compound; theory; remark; log10 of the rate of crossing the barrier through the sheet in s⁻¹ (per opening, from the gas at 1 bar, 25 °C); log10 of the prefactor for crossing the barrier through the sheet in s⁻¹ (per opening, from the gas at 1 bar, 25 °C); log10 of the rate of crossing the barrier through the sheet in s⁻¹ (per opening, from the gas at 1 bar, 400 °C); log10 of the prefactor for crossing the barrier through the sheet in s⁻¹ (per opening, from the gas at 1 bar, 400 °C)
one Kr atom on free-standing monolayer h-BN with a six-atom hole (one ring) whose 6 rim atoms each carry one H; transition-state theory on r2SCAN+rVV10; "not checked against measurements; rough, by a factor of ten or more; no tunnelling"; -30.2; 5.6; -10.1; 5.8
one He atom on free-standing monolayer 1H-WSe2 with two Se vacancies, one in each face and as close as they can be; transition-state theory on r2SCAN+rVV10; "not checked against measurements; bonds of the sheet break open; rough, by a factor of ten or more; no tunnelling"; -64.2; 5.8; -24.7; 6.3